Calculated properties

## Sr2ZnMoO6 [I4/m]
DFT-PBEsol results
remark: without LO-TO splitting
ω$_{max}$(Γ): 797 cm⁻¹

## monoclinic Ir$_3$PdGe$_2$Si$_2$ [Pm]
SevenNet-l3i5 (machine-learned potential) results
remark: without LO-TO splitting
ω$_{max}$(Γ): 376 cm⁻¹